DFT results

With r²SCAN, we obtain for Pb13O10Br6 (C2/c) a m_e* (16° from [100]) of 0.44 m0, an electron mass parallel to the b-axis of 0.48 m0 and an electron m* at 16° relative to the a–b plane normal of 0.61 m0.

With r2SCAN+rVV10, we obtain for Rb2PtTeS (Imm2) a conduction-band effective mass along a of 0.34 m0, an electron effective mass along [001] of 0.63 m0 and an electron mass parallel to the b-axis of 6.2 m0.

Calculations on W3MoTe6Se2 (P3m1) with r2SCAN+rVV10 yield an electron effective mass in the ab plane of 0.31 m0.

Calculations on MgGa2S4 (P-42m) with r²SCAN yield an electron effective mass in the ab plane of 0.25 m0 and an electron effective mass along [001] of 0.30 m0.

Calculations on Ba3Mn2TaO9 (C2/m) with r2SCAN+U yield an electron mass parallel to the b-axis of 0.83 m0, an electron m* at 23° relative to the a–b plane normal of 1.4 m0 and an electron effective mass along a direction 11° from [10−1] of 2.1 m0.

With r2SCAN+U, we obtain for Rb2UI4Cl2 (C2/m) a conduction-band effective mass along a of 9.2 m0 and an electron mass parallel to the b-axis of 19 m0.

With r2SCAN+rVV10, we obtain for C16H20Cl2FeMnN6O2 (P-1) an electron effective mass at 5° from the b axis of 0.76 m0 and a m_e* (8° from [100]) of 8.4 m0.

Calculations on Sn2GeF6 (P-1) with r²SCAN yield an effective mass of electrons at an angle of 20° to the normal of the (100) plane of 0.43 m0, an electron effective mass along a direction 10° from [111] of 1.5 m0 and an electron effective mass along a direction 6° from [01−1] of 2.9 m0.

With r2SCAN+rVV10, we obtain for Rb2U2S5 (Cmce) an electron mass parallel to the b-axis of 7.1 m0 and an electron effective mass along [001] of 7.1 m0.

With r2SCAN+rVV10, we obtain for Ni(ClO4)2 (R-3) an electron effective mass in the ab plane of 28 m0 and an electron effective mass along [001] of 37 m0.

Calculations on CaY2Si3O10 (P-1) with r²SCAN yield an electron effective mass along a direction 18° from [01−1] of 0.51 m0, an electron effective mass along a direction 12° from [1−1−1] of 0.55 m0 and an electron effective mass along a direction 24° from [111] of 0.59 m0.

With r2SCAN+rVV10, we obtain for BaGa2Te2S2 (Cccm) an electron effective mass along [001] of 0.25 m0, a conduction-band effective mass along a of 0.51 m0 and an electron mass parallel to the b-axis of 0.75 m0.